Simulation summary

Within hybrid DFT (HSE06), Rh<sub>6</sub>CuNiAl<sub>4</sub> in I4/mmm, no. 139 (remark: doubtful: the cell and its end members may not have kept one structure) is found to have a mixing energy relative to Rh<sub>3</sub>CuAl<sub>2</sub> and Rh<sub>3</sub>NiAl<sub>2</sub> in the P4/mmm structure of -6.742 meV/atom.